First-principles data

Q: What does HSE06 give for a Sb substitutional on Te (next to 2 Na and 3 Zr) in orthorhombic NaCuZrTe3 (Pnma, #62) (1/24 substitution)?
A: The calculated max. energy gap near E_F is 0.233 eV and the calculated energy separation between the highest filled and lowest empty states is 0.000 eV.